Simulation summary

Within ωB97M-V//r²SCAN+rVV10, SiMeCl3 adsorbed on bare Si(100), with buckled dimers (p(2×2)) (coverage 0.85 per nm², reacted: split into SiCH3Cl2 (on Si) and Cl (on Si), 1 Si-Cl bond opened) (remark: the same calculation in r2SCAN+rVV10 missed its lab check; other products may be lower) is found to have an E_ads for reactive adsorption from the gas phase (negative if exothermic) of -2.66 eV.

Within rev-vdW-DF2//r²SCAN+rVV10, HfCl4 adsorbed on hydroxylated monoclinic HfO2(-111), with 2.3 terminal OH and 2.3 bridging OH per nm² (coverage 0.76 per nm², reacted: split into HfCl3 (on Hf and O) and Cl (on Hf), 1 Hf-Cl bond opened) (remark: not checked against measurements; other products may be lower) is found to have an E_ads for reactive adsorption from the gas phase (negative if exothermic) of -2.60 eV.

benzaldehyde adsorbed on amorphous SiO2 with 4.1 OH per nm² (coverage 0.69 per nm², reacted: its O on 1 Si, 1 of its C on 1 O, inserted into a surface bond, and in the surface 1 Si-O bond opened) was studied in rev-vdW-DF2//r²SCAN+rVV10 (remark: the same calculation in r2SCAN+rVV10 missed its lab check; one small patch, and a learned potential made the glass; the surface is metastable, as it has a lower form; other products may be lower), where its E_ads for reactive adsorption from the gas phase (negative if exothermic) equals -1.23 eV.